NH2 on CO-precovered Mo(110) (7.1 CO/nm²), slab cell with a surface area of 1.12 nm²
functional: rev-vdW-DF2
remark: this method missed its lab check on clean surfaces
formation energy relative to NH3(g) and H2(g): -1.23 eV
ΔE_ads relative to the clean surface (positive = weaker adsorption): 0.01 eV

Cu(111) (clean surface), reaction Hf(MeCp)2Me(OMe) → Hf(MeCp)2(OMe)* + Me* (Hf(MeCp)2Me(OMe) = methoxo(methyl)bis(methylcyclopentadienyl)hafnium) at a full inhibitor layer of acetylacetone (enol) (bound by Hacac → C5H7O2* + ½ H2; 2.7 per nm²), less one molecule per cell,, surface cell area 1.48 nm², p = 10 Pa
functional: transition-state theory on rev-vdW-DF2//r2SCAN+rVV10
remark: not checked against measurements; a lower path may exist; from a constrained structure, not a true saddle; the inhibitors move aside, over an unknown barrier; with estimated vibrations
Arrhenius activation energy of the reaction from the adsorbed state at 250 °C: 1.48 eV
log10 of the rate constant from the adsorbed state in s⁻¹ at 250 °C: -2.7
log kb (base 10, backward reaction, s⁻¹) at 250 °C: 4.6
log10 of the site-normalised forward rate (s⁻¹) at 250 °C, reverse step neglected: -9.2

gaseous [AlMe2(vinyl)]2
functional: PBE0-D3(BJ)
magnitude of the dipole moment: 0.26 D
HOMO level: -7.38 eV
calculated H-L gap: 6.04 eV
zero point energy: 599.9 kJ mol⁻¹
standard absolute molar entropy, 298 K: 542 J/(mol K)
harmonic ν̃ of the most intense IR band: 712 cm⁻¹

low quartz (silicon(IV) oxide), N_O–N_O complex, charge +1, spin 1/2, about C1 symmetry, nucleus: O with 2 Si at 1.59 to 1.64 Å, 3.59 Å from the atom with the most spin
functional: PBEsol on HSE06 geometries
isotropic part of the ¹⁷O hyperfine tensor: -15.1 MHz
axial component of the ¹⁷O hyperfine tensor, (A∥ − A_iso)/2: -2.45 MHz
¹⁷O CQ: -5.28 MHz
net spin within the atom's Voronoi cell: 0.016 electrons